DFT results

Cd6Zn2S3Se5 (R3m) / GGA-PBEsol / heat of formation -0.5 eV atom⁻¹
In₆SbAs₅ (No. 156) / PET-MAD-S 1.6+D3(BJ) (machine-learned potential) / heat of formation -0.3 eV atom⁻¹
GeSb₂S₄ (No. 166) / optB88-vdW / heat of formation -0.2 eV atom⁻¹
ordered PtSSe₀.₇₅Te₀.₂₅ (No. 156) / DFT-LDA (remark: doubtful: it includes the strain energy of another functional's geometry) / heat of formation 0.0 eV atom⁻¹
tetragonal perovskite SrRuO₃ (No. 140) / DFT-LDA / heat of formation -2.2 eV atom⁻¹
ordered In₀.₂₅Ga₀.₇₅S (No. 156) / r2SCAN+D3(BJ) / heat of formation -0.8 eV atom⁻¹
BaCo₂As₄ (No. 70) / GGA-PBE / heat of formation -0.4 eV atom⁻¹
SrAl₂SnO₆ (No. 121) / AM05 (remark: doubtful: it includes the strain energy of another functional's geometry) / heat of formation -2.5 eV atom⁻¹